Computed values

MnFe<sub>2</sub>CoNi<sub>2</sub> (space group P4/mmm)
functional: PBEsol
bulk modulus: 182 GPa

Fe2Ni12AlGa (space group I4/mmm)
functional: PBEsol
magnetic moment: 0.7 μB per atom

Ag<sub>3</sub>TaSSe<sub>3</sub> (space group R3m), Mg<sub>Ag</sub> center, sublattice concentration 1/12
functional: HSE06
calculated widest gap near the Fermi level: 1.462 eV
calculated gap between filled and empty levels: 0.728 eV
net spin moment of the cell: 1 μB
largest spin moment on one atom: 0.406 μB

TiMnCoGe (space group F-43m), neutral Ge<sub>Co</sub> center, 32-atom host supercell, chemical potentials taken from the elemental phases
functional: r²SCAN
remark: doubtful
formation energy: 3.1 eV